We ran r2SCAN meta-GGA on PdPt5B4 in C2 and found that its average distance between Pt and its 4 nearest neighbours is 2.196 angstrom and its average distance between Pd and its 4 nearest neighbours is 2.257 angstrom.

We ran r2SCAN meta-GGA on Ti3Pd2PtGe2Si in Amm2 and found that its average distance between Pt and its 4 nearest neighbours is 2.486 angstrom.